r²SCAN run on Pd3NbTa2 (Pmma), (100) face finished: surface energy = 2.21 J/m2
r²SCAN+rVV10 run on GaCd2AgSe2S2 (Cm) finished: density = 5.26 g/cm³, energy above competing phases = 84 meV/atom, cohesive energy = 3.14 eV/atom
derived from a search for surface states (r²SCAN) run on SrSeO3 (P2_1/m) (remark: may differ on a face or cut of like energy) finished: share of the crystal's semilocal gap that the face keeps = 99 %
r²SCAN+rVV10 run on Er2SiBr2 (P-3m1) finished: energy of formation = -1.57 eV/atom
HSE run on Rb2NaCeBr6 (Fm-3m) finished: calculated band gap = 4.62 eV
r²SCAN+rVV10 run on AgAsSe (Pnma), (010) face finished: surface energy = 0.46 J/m2
r²SCAN run on SnAg2Te2S (Cc), (010) face finished: surface energy = 0.33 J/m2
BEEF-vdW, on RPBE's structures run on Zn15Au2Tb2 (R-3m), (0001) face finished: adsorption energy of OH by BEEF-vdW = -1.21 eV, adsorption energy of Cl by BEEF-vdW = -1.87 eV, adsorption energy of Cl less that of OH by BEEF-vdW = -0.65 eV
r²SCAN run on BaCdO2 (P3121) finished: density = 5.97 g/cm³, energy above competing phases = 65 meV/atom, cohesive energy = 4.19 eV/atom
r²SCAN+rVV10 run on Ba3GeCl2 (Immm) finished: density = 4.33 g/cm³, energy above competing phases = 21 meV/atom, cohesive energy = 4.05 eV/atom, states at Fermi level = 0.16 per eV per atom
the study of a defect (r²SCAN, against HSE06's band edges, with one trapped carrier's self-interaction removed) run on TiGa4O8 (C2/m), P at an interstitial site finished: defect's formation energy in mid-gap, under the growth that favours it = -1.38 eV, interstitial's formation energy in mid-gap, from its element = -2.03 eV
HSE run on La2SrSe4 (I-42d) finished: calculated least direct gap = 2.65 eV
r²SCAN+rVV10 run on ZnAs2 (I4_122), (100) face finished: surface energy = 0.81 J/m2
r²SCAN+rVV10 run on BiSb3S6 (P21/m), (10-2) surface (remark: about 0.5 eV less on a face of like energy) finished: semilocal ionisation energy = 5.33 eV, semilocal electron affinity = 4.45 eV
the study of doping limits (r²SCAN+rVV10, against HSE06's band edges) run on ZnInAsTe (R3m) finished: n-type doping limit below the conduction-band bottom = -0.103 eV
r²SCAN+rVV10 run on ZnBeGe2As4 (I-42m) finished: net moment = 0.00 μB/atom